Calculated properties

According to GGA-PBEsol, monoclinic Na2VS2F [#12] (at 16 GPa) has a distance from F to its farthest first-shell neighbor of 2.178 Å and a volumetric change of -18.15 %.
According to HSE, orthorhombic Ag5PO4F2 [#38] has a distance from F to its farthest first-shell neighbor of 2.625 Å.
According to r²SCAN, orthorhombic H3GaNF3 [#39] has a distance from F to its farthest first-shell neighbor of 1.990 Å.
According to HSE06+D3, GeF4 [C2/c] (+1% biaxial strain in the (010) plane) has a distance from F to its farthest first-shell neighbor of 1.690 Å and a strain component in the direction normal to (010) of -0.643 %.
According to HSE, Nb2SbO7F [Cmmm] (+1.5% biaxial strain in the (001) plane) has a distance from F to its farthest first-shell neighbor of 2.139 Å and a strain component in the direction normal to (001) of -0.230 %.
According to r²SCAN+D3(BJ), triclinic PdO2F5 [#1] (+2.4% uniaxial deformation along [001]) has a distance from F to its farthest first-shell neighbor of 2.116 Å and a mean strain normal to the load axis of -0.865 %.
According to HSE, KBe2F5 [C2] (+0.5% uniaxial strain along [001]) has a distance from F to its farthest first-shell neighbor of 1.573 Å and a mean strain normal to the load axis of -0.060 %.
According to r²SCAN+D3(BJ), orthorhombic CCl2F3I [#64] (+1.2% uniaxial deformation along [001]) has a distance from F to its farthest first-shell neighbor of 1.316 Å and a mean strain normal to the load axis of -0.337 %.